{"formula": "monoclinic Ta4 Ti4 W3(110) slab", "sg": "C2/m", "case": "8.9 Å thick layer", "xc": "MACE-MPA-0 (machine-learned potential)", "surface energy [J/m²]": 2.4}
{"formula": "LiMgBN2", "sg": "I-4m2", "case": "(100) surface, 15.1 Å film", "xc": "rMS-RPBEl", "remark": "doubtful: it includes the strain energy of another functional's geometry", "surface energy [J/m²]": 0.6}
{"formula": "tetragonal C2 N1 Ti6(001) slab", "sg": "P4₂/mnm", "case": "9.2 Å thick layer", "xc": "PBEsol", "surface energy [J/m²]": 3.3}
{"formula": "monoclinic Mn1 Mo2 V6(001) slab", "sg": "C2/m", "case": "12.6 Å thick layer", "xc": "LDA", "remark": "doubtful: it includes the strain energy of another functional's geometry", "surface energy [J/m²]": 3.5}
{"formula": "cubic Ag1 Bi1 Mg1(110) slab", "sg": "F4̄3m", "case": "21.1 Å thick layer", "xc": "HSE06", "remark": "doubtful: it includes the strain energy of another functional's geometry", "surface energy [J/m²]": 0.5}
{"formula": "tetragonal Mg3 Se4 Sn1(100) slab", "sg": "I4̄2m", "case": "9.2 Å thick layer", "xc": "MS0", "remark": "doubtful: it includes the strain energy of another functional's geometry", "surface energy [J/m²]": 0.9}
{"formula": "tetragonal Nb1 Pt8(001) slab", "sg": "I4/mmm", "case": "7.8 Å thick layer", "xc": "r²SCAN+SOC", "remark": "doubtful: it includes the strain energy of another functional's geometry", "surface energy [J/m²]": 2.3}
{"formula": "trigonal C2 Hf3 Nb1 Si2(112̄0) slab", "sg": "P3m1", "case": "8.0 Å thick layer", "xc": "PBEsol", "surface energy [J/m²]": 2.5}
{"formula": "orthorhombic As1 Au1 Te1(110) slab", "sg": "Pnma", "case": "8.5 Å thick layer", "xc": "PBEsol", "surface energy [J/m²]": 0.4}
{"formula": "monoclinic Hf2 Se3(010) slab", "sg": "P2₁/m", "case": "5.5 Å thick layer", "xc": "PBEsol", "surface energy [J/m²]": 0.9}
{"formula": "La5Ga2", "sg": "Ibam", "case": "(010) surface, 15.0 Å film", "xc": "PBEsol", "surface energy [J/m²]": 1.0}
{"formula": "tetragonal K2 Se4 Tl1 V1(001) slab", "sg": "I4̄2m", "case": "7.6 Å thick layer", "xc": "BEEF-vdW", "remark": "doubtful: it includes the strain energy of another functional's geometry", "surface energy [J/m²]": 0.2}
{"formula": "trigonal In1 Sn2 Te3(112̄0) slab", "sg": "P3̄m1", "case": "4.4 Å thick layer", "xc": "MS1", "remark": "doubtful: it includes the strain energy of another functional's geometry", "surface energy [J/m²]": 0.2}
{"formula": "trigonal C4 Hf1 Si2 Ta1(112̄0) slab", "sg": "P3m1", "case": "6.5 Å thick layer", "xc": "r²SCAN+SOC", "remark": "doubtful: it includes the strain energy of another functional's geometry", "surface energy [J/m²]": 1.8}
{"formula": "cubic Fe1 Pd1 Rh1 Zn1(110) slab", "sg": "F4̄3m", "case": "4.2 Å thick layer", "xc": "HISS", "remark": "doubtful: it includes the strain energy of another functional's geometry", "surface energy [J/m²]": 1.6}
{"formula": "orthorhombic Ag1 Bi1 F2 S1(110) slab", "sg": "Cmcm", "case": "11.0 Å thick layer", "xc": "r2SCAN", "remark": "doubtful: the cells may differ in a second way, such as a distortion that only some of them made, so their differences needn't come from the stated change", "surface energy [J/m²]": 0.2}
{"formula": "CdZnO2", "sg": "Cmc21", "case": "(010) surface, 6.3 Å film", "xc": "HSE06", "surface energy [J/m²]": 1.0}
{"formula": "MgZnS2", "sg": "P3m1", "case": "(11-20) surface, 5.8 Å film", "xc": "HSE06", "surface energy [J/m²]": 0.5}
{"formula": "BaMgAg", "sg": "I4/mmm", "case": "(100) surface, 11.8 Å film", "xc": "N12", "surface energy [J/m²]": 0.6}
{"formula": "rhombohedral N1 Sc2 Sn1(112̄0) slab", "sg": "R3̄m", "case": "4.9 Å thick layer", "xc": "SevenNet-l3i5 (machine-learned potential)", "surface energy [J/m²]": 1.1}
{"formula": "tetragonal Mn1 P1 Pd1(100) slab", "sg": "P4/nmm", "case": "3.6 Å thick layer", "xc": "PET-OMat-S (machine-learned potential)", "surface energy [J/m²]": 1.3}
{"formula": "trigonal Ag3 Ca2 Mg1(101̄0) slab", "sg": "P3̄m1", "case": "13.0 Å thick layer", "xc": "PET-OMAD-S (machine-learned potential)", "surface energy [J/m²]": 0.7}
{"formula": "hexagonal Ga3 Mg3 Pd1 Pt2(101̄0) slab", "sg": "P6̄2m", "case": "12.0 Å thick layer", "xc": "SevenNet-0 (machine-learned potential)", "surface energy [J/m²]": 1.1}
{"formula": "BaLaTe2", "sg": "R-3m", "case": "(11-20) surface, 4.6 Å film", "xc": "PBEsol", "surface energy [J/m²]": 0.6}
{"formula": "tetragonal Cr4 Mo1(110) slab", "sg": "I4/m", "case": "9.1 Å thick layer", "xc": "r2SCAN", "surface energy [J/m²]": 3.7}
{"formula": "BaPdSi", "sg": "P213", "case": "(001) surface, 6.6 Å film", "xc": "PBEsol", "surface energy [J/m²]": 1.0}
{"formula": "orthorhombic ordered Sn₀.₅Ge₀.₂₅Si₀.₂₅O₂(100) slab", "sg": "Imm2", "case": "9.7 Å thick layer", "xc": "MS-PBEl", "remark": "doubtful: it includes the strain energy of another functional's geometry", "surface energy [J/m²]": 0.8}
{"formula": "orthorhombic Ge1 Ti5(100) slab", "sg": "Cmmm", "case": "7.8 Å thick layer", "xc": "r²SCAN+SOC", "remark": "doubtful: it includes the strain energy of another functional's geometry", "surface energy [J/m²]": 1.8}
{"formula": "orthorhombic YAlO₃ (yttrium orthoaluminate)", "sg": "Pmc2₁", "case": "(010) surface plane, 11.3 Å thick layer", "xc": "r²SCAN+D3(BJ)-ATM", "surface energy [J/m²]": 1.6}
{"formula": "orthorhombic Bi1 Pd2(110) slab", "sg": "Cmc2₁", "case": "10.1 Å thick layer", "xc": "r2SCAN", "surface energy [J/m²]": 0.6}
{"formula": "tetragonal ordered CdSe₀.₅Te₀.₅(100) slab", "sg": "P4/nmm", "case": "6.2 Å thick layer", "xc": "PBEsol+D3(BJ)", "remark": "doubtful: it includes the strain energy of another functional's geometry", "surface energy [J/m²]": 0.8}
{"formula": "tetragonal In1 Ni2 Np2(100) slab", "sg": "P4/mbm", "case": "3.5 Å thick layer", "xc": "r2SCAN", "remark": "not the ground state; doubtful: it includes the strain energy of another functional's geometry", "surface energy [J/m²]": 1.2}